Calculated properties

According to r2SCAN+D3(BJ)-ATM, Ag2H6LiRh (space group P-3m1) has a low-frequency dielectric constant of 10.6. At the MACE-MPA-0 (machine-learned potential) level, Al3AsInNP2 (space group Pm) shows a V/N of 19.3 Å3/atom. At the HISS+SOC level, YScC (space group P2/m) shows a V/N of 20.3 Å3/atom. At the GLLB-SC level, PbSiS4 (space group I-4) shows a direction-averaged hole mass mh (harmonic mean) of 0.827 m_e.